Calculated properties

GeSiCSn [P3m1], (11-20) surface, 7.5 Å film by LDA -> electron affinity (EA) 4.69 eV
In3TeSeS [Cm], sheet, 2 layers by LDA (remark: doubtful) -> electron affinity (EA) 4.71 eV
SnGe3 [P-3m1], (10-10) surface, 10.8 Å film, hydrogen-capped by r2SCAN -> electron affinity (EA) 3.88 eV
WMoS4 [C2/m], isolated sheet, 2 layers by PBE -> electron affinity (EA) 4.14 eV